First-principles data

Calculations on K2AuH in R-3m with DFT-PBEsol yield a static dielectric constant of 8. Calculations on monoclinic BiSbSTe2 in C2/m, no. 12 with SevenNet-0+D3(BJ) (machine-learned potential) yield a shear modulus (Hill average) of 12.48 GPa, a Young's modulus (Hill average) of 33.65 GPa and a Poisson's ratio (Hill average) of 0.349. With DFT-PBEsol, we obtain for triclinic FrRuCl4F2 in P-1, no. 2 (remark: not the ground state; doubtful: the gap is so narrow that the bands may be inverted) a hole mass (harmonic mean over directions) of 4.053 m_e. Calculations on Ca2ZnNi2 in C2/m with DFT-HSE06 yield a theoretical band gap of 0.0 eV. Calculations on orthorhombic ordered Ga0.25Al0.75As in Amm2, no. 38 with DFT-HSE06 yield a theoretical smallest direct gap of 1.983 eV. In the lab, Ga0.25Al0.75As (alloy, F-43m) shows a smallest direct gap of 2.42 eV (300 K, Schottky barrier photoresponse). With DFT-PBEsol, we obtain for InAl3N2As2 in P3m1 (-1% biaxial strain in the (11-20) plane) a lattice constant a of 3.626 Å, a lattice constant c of 12.01 Å, a density of 4.491 g/cm³, a mean distance to the nearest neighbour of 2.146 Å, a shortest distance from N to its first shell of neighbours of 1.874 Å and a longest distance from N to its first shell of neighbours of 2.168 Å. With rev-vdW-DF2, we obtain for β-SrCN2 in R-3m, no. 166 (at 4 GPa) a mean electron effective mass of 0.58 m_e. With r2SCAN0, we obtain for trigonal La6Cu2SiGeSe14 in P3, no. 143 (-3.6% axial strain along [1-100] at fixed cross-section) a theoretical band gap of 3.3 eV. With rVV10, we obtain for HfZrTiO6 in P3m1 (remark: without LO-TO splitting) a highest zone-center phonon frequency of 564 cm-1. Calculations on tetragonal MnZnGe in P4/nmm, no. 129 with r2SCAN+SOC (remark: not the ground state) yield a density of states within about 0.2 eV of the Fermi level of 0.414 states/eV per atom, a largest spin moment on one atom of 3.425 μB and a largest orbital moment on one atom, in size of 0.010 μB. With EAM (force field), we obtain for WNiPt3 in Cm a shear modulus (Hill average) of 45.52 GPa, a Young's modulus (Hill average) of 128.2 GPa, a highest zone-centre vibration of the computed cell of 202.7 cm⁻¹, a Poisson's ratio (Hill average) of 0.409, a longitudinal speed of sound in a polycrystal of 3.961 km/s and a transverse speed of sound in a polycrystal of 1.556 km/s. With DFT-r2SCAN, we obtain for hexagonal KAgF2 in P63/mmc, no. 194 a static dielectric constant of 8. With DFT-r2SCAN, we obtain for VW3 in P4/mmm a resistivity from phonons at 300 K (in the basal plane) of 4.382 μΩ cm, a resistivity from phonons at 300 K (along c) of 4.350 μΩ cm, an electron-phonon coupling constant λ of 0.157 and an electrons' mean free path at 300 K of 25.68 nm. With GW (G₀W₀@HSE06), we obtain for monoclinic AlGa3SnAs2Se in Cm, no. 8 a theoretical band gap of 1.4 eV. Calculations on monoclinic Y2Ag2Se3S in Cm, no. 8 with DFT-PBEsol yield a formation energy of -1.2 eV/atom. Calculations on Ge3Sn6C in R3m (at 3 GPa) with HSEsol yield a volume of 25 Å³/atom.